- tetragonal BaIrGe3 (I4mm), As at the Ge position (4-fold site), 1 in 15: SG4 ΔE_sub -0.22 eV
- cubic ZrPtZn2 (F-43m), Al at the Zn position (next to 4 Pt and 4 Zn), 1 in 16: r2SCAN ΔE_sub -0.85 eV